Calculated properties

Pb2HfTiO6 (lead hafnium titanium oxide) (I4mm, No. 107) by r2SCAN shifted to the HSE06 gap with spin–orbit coupling => zero-frequency electronic refractive index 2.42, optical permittivity ε_opt 5.85, index of refraction at 589 nm 2.52, long-wavelength birefringence 0.018, birefringence at a wavelength of 589 nm 0.023, constringence 19
TlLaTiO4 (P4/nmm) by r2SCAN+rVV10 shifted to the HSE06 gap => zero-frequency electronic refractive index 2.32, optical permittivity ε_opt 5.39, index of refraction at 589 nm 2.43, long-wavelength birefringence 0.016, birefringence at a wavelength of 589 nm 0.002, constringence 16
RbBiIF3 (C2/m, No. 12) by r2SCAN shifted to the HSE06 gap with spin–orbit coupling => zero-frequency electronic refractive index 1.94, optical permittivity ε_opt 3.78, index of refraction at 589 nm 2.05, long-wavelength birefringence 0.115, birefringence at a wavelength of 589 nm 0.169, constringence 11
MgSiS3 (P21/m, No. 11) by r2SCAN+rVV10 shifted to the HSE06 gap => zero-frequency electronic refractive index 2.18, optical permittivity ε_opt 4.75, index of refraction at 589 nm 2.25, long-wavelength birefringence 0.117, birefringence at a wavelength of 589 nm 0.135, constringence 22
UHICl (R3m, No. 160) by r2SCAN+rVV10 shifted to the HSE06 gap => zero-frequency electronic refractive index 2.22, optical permittivity ε_opt 4.92, index of refraction at 589 nm 2.40, long-wavelength birefringence 0.168, birefringence at a wavelength of 589 nm 0.335, direct optical absorption onset E_onset at 1 μm⁻¹ 2.32 eV
LiSr3AuO6 (lithium strontium gold oxide) (R-3c, No. 167) by r2SCAN shifted to the HSE06 gap => zero-frequency electronic refractive index 2.09, optical permittivity ε_opt 4.38, index of refraction at 589 nm 2.17, long-wavelength birefringence 0.031, birefringence at a wavelength of 589 nm 0.038, constringence 18
Tl2CaThTe4 (thallium calcium thorium telluride) (P2/m, No. 10) by r2SCAN+rVV10 shifted to the HSE06 gap => zero-frequency electronic refractive index 2.94, optical permittivity ε_opt 8.64, index of refraction at 589 nm 3.46, long-wavelength birefringence 0.146, birefringence at a wavelength of 589 nm 0.209, direct optical absorption onset E_onset at 1 μm⁻¹ 2.20 eV
La2MnSbO7 (Imma, No. 74) by r2SCAN+U shifted to the HSE06 gap => zero-frequency electronic refractive index 2.07, optical permittivity ε_opt 4.29, index of refraction at 589 nm 2.19, long-wavelength birefringence 0.144, birefringence at a wavelength of 589 nm 0.146, direct optical absorption onset E_onset at 1 μm⁻¹ 2.25 eV
ZrTa(PO4)3 (R3c, No. 161) by r2SCAN shifted to the HSE06 gap => zero-frequency electronic refractive index 1.69, optical permittivity ε_opt 2.84, index of refraction at 589 nm 1.71, long-wavelength birefringence 0.009, birefringence at a wavelength of 589 nm 0.010, constringence 38
KCmW2O8 (C2/c, No. 15) by r2SCAN shifted to the HSE06 gap => zero-frequency electronic refractive index 2.05, optical permittivity ε_opt 4.20, index of refraction at 589 nm 2.09, long-wavelength birefringence 0.047, birefringence at a wavelength of 589 nm 0.051, constringence 33
Rb2KBi intermetallic (P63/mmc, No. 194) by r2SCAN+rVV10 shifted to the HSE06 gap => zero-frequency electronic refractive index 2.79, optical permittivity ε_opt 7.77, index of refraction at 589 nm 2.49, long-wavelength birefringence 0.188, birefringence at a wavelength of 589 nm 0.142, direct optical absorption onset E_onset at 1 μm⁻¹ 0.63 eV
tantalum(V) oxide (P2/m, No. 10) by r2SCAN shifted to the HSE06 gap => zero-frequency electronic refractive index 2.16, optical permittivity ε_opt 4.67, index of refraction at 589 nm 2.22, long-wavelength birefringence 0.249, birefringence at a wavelength of 589 nm 0.281, constringence 27 [expt.: Ta2O5 (phase not stated): refractive index = 2.28 (at 400 nm), electronic permittivity = 4.84 (from refractive index squared)]
Rb2Er2ZrS6 (rubidium erbium zirconium sulfide) (C2/m, No. 12) by r2SCAN+rVV10 shifted to the HSE06 gap => zero-frequency electronic refractive index 2.23, optical permittivity ε_opt 4.98, index of refraction at 589 nm 2.37, long-wavelength birefringence 0.162, birefringence at a wavelength of 589 nm 0.222, constringence 11
FrTiBr3 (francium titanium bromide) (C2/m, No. 12) by r2SCAN+U+rVV10 shifted to the HSE06 gap => zero-frequency electronic refractive index 1.89, optical permittivity ε_opt 3.58, index of refraction at 589 nm 1.97, long-wavelength birefringence 0.090, birefringence at a wavelength of 589 nm 0.186, direct optical absorption onset E_onset at 1 μm⁻¹ 2.63 eV
LaSmNI2Br (C2/m) by r2SCAN+rVV10 shifted to the HSE06 gap => zero-frequency electronic refractive index 2.22, optical permittivity ε_opt 4.94, index of refraction at 589 nm 2.33, long-wavelength birefringence 0.078, birefringence at a wavelength of 589 nm 0.098, direct optical absorption onset E_onset at 1 μm⁻¹ 2.77 eV
BiZnO3 (P-1) by r2SCAN shifted to the HSE06 gap => zero-frequency electronic refractive index 2.43, optical permittivity ε_opt 5.89, index of refraction at 589 nm 2.79, long-wavelength birefringence 0.160, birefringence at a wavelength of 589 nm 0.342, direct optical absorption onset E_onset at 1 μm⁻¹ 2.31 eV